DFT results

| Crystal | Case | Theory | Remark | ML thickness (top atom of uncoated substrate to top atom of film, leaving out H) [Å] |
|---|---|---|---|---|
| pristine RuO$_2$(110) | ordered monolayer of the sulfonic acid C12H26O3S (R-SO3H → RSO3* + H*, R = dodecyl, H* on a surface anion), 3.4 molecules per nm², 2 per cell | rev-vdW-DF2 | this kind of calculation missed its lab check; r2SCAN+rVV10's magnetism here may be an artefact; without spin, though the layer may be magnetic | 11.2 |
| (111) face of bare silver | ordered monolayer of C6H6O (R-OH → RO* + ½ H2, R = phenyl), 3.47 molecules per nm², 1 per cell | rev-vdW-DF2 | this kind of calculation missed its lab check | 4.3 |
| bare β-Ga2O3(010) | ordered monolayer of the thiol C8H18S (R-SH → RS* + H*, R = octyl, H* on a surface anion), 1.46 molecules per nm², 1 per cell | rev-vdW-DF2 | this kind of calculation missed its lab check | 3.7 |
| unpassivated (10-10) face of wurtzite ZnO | ordered monolayer of the phosphonic acid C11H26NO3P (R-PO(OH)2 → RPO3H* + H*, R = 11-aminoundecyl, H* on a surface anion), 3.98 molecules per nm², 2 per cell | rev-vdW-DF2 | this kind of calculation missed its lab check; a proton has passed between the heads, so the equation gives their average form | 13.7 |
| pristine AlN(10-10) | ordered monolayer of the alcohol C18H38O (R-OH → RO* + H*, R = octadecyl, H* on a surface anion), 3.24 molecules per nm², 1 per cell | rev-vdW-DF2 | this kind of calculation missed its lab check | 15.0 |
| bare Pt(111) | ordered monolayer of the carboxylic acid C12H24O2 (R-COOH → RCOO* + ½ H2, R = undecyl), 3.75 molecules per nm², 1 per cell | rev-vdW-DF2 | this kind of calculation missed its lab check | 12.7 |
| (111) face of bare aluminum | ordered monolayer of the phosphonic acid C12H24F3O3P (R-PO(OH)2 → RPO3H* + ½ H2, R = 12,12,12-trifluorododecyl), 3.63 molecules per nm², 1 per cell | rev-vdW-DF2 | this kind of calculation missed its lab check | 14.3 |
| (110) face of bare copper | ordered monolayer of the phosphonic acid C18H39O3P (R-PO(OH)2 → RPO3H* + ½ H2, R = octadecyl), 4.46 molecules per nm², 2 per cell | rev-vdW-DF2 | this kind of calculation missed its lab check | 20.1 |
| (111) face of bare rhodium | ordered monolayer of the phosphonic acid C18H39O3P (R-PO(OH)2 → RPO3* + H2, R = octadecyl), 3.22 molecules per nm², 1 per cell | rev-vdW-DF2 | this kind of calculation missed its lab check | 16.1 |
| bare anatase TiO2(101) | ordered monolayer of the carboxylic acid C12H25NO2 (R-COOH → RCOO* + H*, R = 11-aminoundecyl, H* on a surface anion), 3.45 molecules per nm², 2 per cell | rev-vdW-DF2 | this kind of calculation missed its lab check | 11.5 |
| bare Au(111) | ordered monolayer of the thiol C11H24OS (R-SH → RS* + ½ H2, R = 11-hydroxyundecyl), 3.92 molecules per nm², 2 per cell | rev-vdW-DF2 | this kind of calculation missed its lab check; without the metal adatoms that real thiolates bind; without the herringbone reconstruction | 12.4 |
| clean tetragonal W$_2$N(001) with the β-Mo$_2$N structure | ordered monolayer of the carboxylic acid C5H10O2 (R-COOH → RCOO* + ½ H2, R = butyl), 3.64 molecules per nm², 2 per cell | rev-vdW-DF2 | this kind of calculation missed its lab check | 5.4 |
| 4H-SiC (0001) bearing a single OH on each uppermost Si atom | ordered monolayer of the aminosilane C11H19NSi (O-H* + R-SiMe2(NMe2) → O-SiMe2R* + HNMe2, R = benzyl), 2.04 molecules per nm², 1 per cell | rev-vdW-DF2 | this kind of calculation missed its lab check; on the hexagonally stacked one of this polytype's two terraces | 6.6 |
| uncoated hexagonal La$_2$O$_3$ (0001) | ordered monolayer of the thiol C10H5F17S (R-SH → RS* + H*, R = 1H,1H,2H,2H-perfluorodecyl, H* on a surface anion), 3.74 molecules per nm², 2 per cell | rev-vdW-DF2 | this kind of calculation missed its lab check; includes a rearrangement of the surface | 14.2 |
| pristine GaN(10-10) | ordered monolayer of the carboxylic acid C7H5F9O2 (R-COOH → RCOO* + H*, R = 1H,1H,2H,2H-perfluorohexyl, H* on a surface anion), 2.43 molecules per nm², 2 per cell | rev-vdW-DF2 | this kind of calculation missed its lab check | 7.3 |
| bare RuAl(110) | ordered monolayer of the alkyne C20H38 (R-C≡CH → RCC* + ½ H2, R = octadecyl), 5.32 molecules per nm², 2 per cell | rev-vdW-DF2 | this kind of calculation missed its lab check; r2SCAN+rVV10's magnetism here may be an artefact | 22.9 |
| (110) face of bare tantalum | ordered monolayer of the alkyne C10H18 (R-C≡CH → RCC* + ½ H2, R = octyl), 5.21 molecules per nm², 2 per cell | rev-vdW-DF2 | this kind of calculation missed its lab check | 11.8 |
| (001) face of bare monoclinic ZrO$_2$ | ordered monolayer of the sulfonic acid C10H5F17O3S (R-SO3H → RSO3* + H*, R = 1H,1H,2H,2H-perfluorodecyl, H* on a surface anion), 2.48 molecules per nm², 2 per cell | rev-vdW-DF2 | this kind of calculation missed its lab check; includes a rearrangement of the surface | 11.4 |